DFT results

According to DFT-r2SCAN, the intermetallic ScHfAu2Ga2(0001) surface [P-6m2, no. 187] (a half layer of Sc termination above Au) has a surface energy γ of 1.4 J/m^2.
According to r2SCAN with HSE06 band edges, barium on the scandium site (BaSc) in barium silver scandium sulfide BaAgScS3 [Pnma, no. 62] (at the chemical potential limit most favorable to the defect) (remark: further charges may be stable) has a formation energy at the VBM for charge state -1 of 2.36 eV.